Crystal & System & Method & Remark & Result \\
\hline
c-boron nitride & carbon atom occupying a boron lattice site adjacent to a silicon atom occupying a boron lattice site, charge +1, spin 1/2, about Cs symmetry, nucleus: B with 4 N at 1.54 to 1.60 Å, 2.59 Å from the atom with the most spin, mean of 2 alike & PBEsol on HSE06 geometries & this charge is never the stable one & isotropic ¹¹B hyperfine coupling constant 4.35 MHz; ¹¹B anisotropic hyperfine constant b (A∥ = a + 2b) 1.18 MHz; nuclear quadrupole coupling constant of ¹¹B -0.56 MHz; atomic spin population (Voronoi partitioning) 0.011 electrons \\
low-cristobalite SiO$_{2}$(101) (single-silanol coverage: 4.9 nm⁻²) & band of the antisymmetric Si-C stretch of CH3 bonded to Si (mixed with the motion of the slab's own bonds; rock of CH3 bonded to Si; 2 modes per cell) at the reacting site before the step O-SiMe3* + AlMe3 → O-AlMe2* + SiMe4 (earlier: SiMe3(NMe2) binds at O-H and loses NMe2 as HNMe2), A$_{cell}$ = 1.6 nm² & DFT-PBEsol & not checked against measurements; less sure, as it couples to atoms that were held & surface-normal component of the infrared intensity per cell 0.1 km/mol \\